DFT results

Formula & Case & Theory & Remark & Result \\
\hline
reaction MoCp(CO)2(NO)* → Mo(cyclo[CCHCHCHCH])(CO)2(NO)* + H* on Mo(110) precovered with 4.6 NH per nm² & surface cell area 1.75 nm² & rev-vdW-DF2 & this method missed its lab check on clean surfaces' barriers; the barrier may be far too high, as the path may not begin at the reactant's lowest pose & transition-state energy referenced to the vapour-phase reactant -4.19 eV; ΔE$_{a}$,app (covered − clean), with gas-phase reference states -0.05 eV \\
Rh(acac)(CO)$_{2}$* → Rh(acac)(CO)* + CO* step on rhodium (211) bearing 7.9 O per nm² & 1.78 nm² cell, acac: acetylacetonate & r2SCAN+rVV10//rev-vdW-DF2 & the same calculation in rev-vdW-DF2 missed its lab check on clean surfaces' barriers; the slab's lower magnetic state isn't used & transition-state energy referenced to the vapour-phase reactant -1.46 eV \\
*H$_{2}$O → *OH + *H on CH$_{3}$*-precovered Ru(0001), 6.9 CH$_{3}$* nm⁻² & surface cell area 1.02 nm² & rev-vdW-DF2 & this method missed its lab check on clean surfaces' barriers; any barrier to entering the layer is left out & transition-state energy referenced to the vapour-phase reactant 0.19 eV \\
reaction Ir(EtCp)(chd)* → Ir(chd)* + (EtCp)* on Ir(211) precovered with 1.6 (EtCp) per nm² & 1.82 nm² cell, chd: 1,3-cyclohexadiene & optB88-vdW//rev-vdW-DF2 & the same calculation in rev-vdW-DF2 missed its lab check on clean surfaces' barriers; the barrier may be far too high, as the path may not begin at the reactant's lowest pose & transition-state energy referenced to the vapour-phase reactant -2.05 eV \\
the reaction Mo((CH3)3CN)2(N(CH3)2)2* → Mo((CH3)3CN)(N(CH3)2)2* + (CH3)3CN* on Si-terminated tetragonal MoSi2(112) precovered with 2.4 N(CH3)2 per nm² & 1.65 nm² cell & RPBE//rev-vdW-DF2 & the surface itself rearranges; the layer rearranges into a higher form than its reference, and a lower one may exist & transition-state energy referenced to the vapour-phase reactant 4.57 eV \\